Computed values

Formula	Symmetry	Case	Theory	μe from full e–ph matrix elements [cm2/V·s]
KLiSe	P4/nmm	carriers: electrons	full matrix elements in PBEsol, on HSE06's bands	81
RbTlS2	#140	carriers: electrons	full matrix elements in PBEsol, on HSE06's bands	100
beryllium imide (BeNH)	#129	carriers: electrons	full matrix elements in PBEsol, on HSE06's bands	600
K2LiP	#63	-	full matrix elements in PBEsol, on HSE06's bands	150